Calculated properties

| compound | space group | case | experiment | functional | calculated lowest direct bandgap [eV] |
|---|---|---|---|---|---|
| HfSrO2 | No. 160 | - | - | DFT (LDA) | 0.531 |
| germanium(IV) selenide (GeSe2) | No. 122 | - | GeSe2 (P21/c): band gap 2.5 eV (crystalline) | hybrid DFT (HSE06) | 2.600 |
| ordered GaSe0.5S0.5 | No. 187 | - | - | HSE06@PBE | 1.831 |
| alpha-trilithium nitride | - | biaxially strained by +0.5% in the (0001) plane | - | GW (G0W0 from PBEsol) | 2.057 |